First-principles data

Zr10RhSb5 (I422) | r²SCAN (remark: metallic, and in good metals electrons carry most of the heat) | bulk-to-shear modulus ratio: 2.20 | v_l: 5.04 km/s | shear wave velocity: 2.68 km/s | mean sound velocity v_m: 3.00 km/s | characteristic Debye temperature Θ: 320 K | amorphous limit of the lattice thermal conductivity: 0.74 W/m·K